crystal  symmetry  system  functional  calculated largest eigenvalue gap in the neighborhood of the Fermi level [eV]  calculated E_gap (HOMO-LUMO) [eV]
Ge3 N8 Si3  R3, rhombohedral  neutral N vacancy (V_N) (next to 3 Si), 28-atom cell  DFT-PBE  1.633  0.000